Calculated properties

According to r²SCAN, La2NbAg in P-1 (remark: the magnetic order is undecided) has a total magnetic moment per atom of 0.3 μB per atom.
According to r²SCAN, MgMn22B6 in Fm-3m, No. 225 (remark: the magnetic order is undecided) has a total magnetic moment per atom of 0.1 μB per atom.
According to r²SCAN, BaZn2S3 in Pca2_1, No. 29 has a total magnetic moment per atom of 0.0 μB per atom.
At the r²SCAN level, Y9C in P2_1/m, No. 11 (remark: the magnetic order is undecided) shows a total magnetic moment per atom of 0.3 μB per atom.
At the r²SCAN level, ZrMo2O5 in C2/m, No. 12 (remark: the magnetic order is undecided) shows a total magnetic moment per atom of 0.1 μB per atom.
At the r2SCAN+rVV10 level, Nb3InBi in Cmce shows a total magnetic moment per atom of 0.0 μB per atom.
According to r²SCAN, LaFe5P3 in Cmcm, No. 63 has a total magnetic moment per atom of 1.4 μB per atom.
At the r²SCAN level, Mn3Cu in P4/nmm shows a total magnetic moment per atom of 0.0 μB per atom.
According to r²SCAN, Be4BO4N in Cmc2_1, No. 36 has a total magnetic moment per atom of 0.0 μB per atom.
According to r2SCAN+rVV10, Sc2Si5Sb3 in Cmcm, No. 63 has a total magnetic moment per atom of 0.0 μB per atom.
According to r2SCAN+rVV10, MoMn3AlAs4 in P4/m, No. 83 has a total magnetic moment per atom of 0.0 μB per atom.
According to r2SCAN+rVV10, HfInPo in P4/nmm, No. 129 has a total magnetic moment per atom of 0.0 μB per atom.
At the r2SCAN+rVV10 level, Y2FeS4 in P-1, No. 2 shows a total magnetic moment per atom of 0.0 μB per atom.
According to r²SCAN, MgWO3 in P-1, No. 2 has a total magnetic moment per atom of 0.0 μB per atom.
According to r²SCAN, Tl2Sn2TaO5 in P2/c, No. 13 has a total magnetic moment per atom of 0.0 μB per atom.
At the r2SCAN+rVV10 level, Cu3GaO6 in R3, No. 146 shows a total magnetic moment per atom of 0.2 μB per atom.
According to r²SCAN, TiRu2O6 in P-42_1m, No. 113 has a total magnetic moment per atom of 0.0 μB per atom.
According to r²SCAN, In3C2F in I4/mmm, No. 139 has a total magnetic moment per atom of 0.0 μB per atom.
According to r2SCAN+rVV10, Y2PtP2S in C2/m, No. 12 has a total magnetic moment per atom of 0.0 μB per atom.
At the r2SCAN+U level, Cr5O9 in C2/c, No. 15 shows a total magnetic moment per atom of 0.9 μB per atom.
At the r²SCAN level, β-lithium orthovanadate shows a total magnetic moment per atom of 0.0 μB per atom.
At the r²SCAN level, Hf3GeC2 in Cmcm, No. 63 shows a total magnetic moment per atom of 0.0 μB per atom.
According to r²SCAN, CaScCF in Pnma, No. 62 has a total magnetic moment per atom of 0.0 μB per atom.
According to r2SCAN+rVV10, NiPtS2 in Pmmm, No. 47 has a total magnetic moment per atom of 0.0 μB per atom.